Computed values

- WCo5Pt6 in Cmmm: r2SCAN on-site magnetic moment m_W 0.07 μ_B
- HfIr2Si2 in I4/mmm, tetragonal: r2SCAN enthalpy of formation -0.91 eV atom⁻¹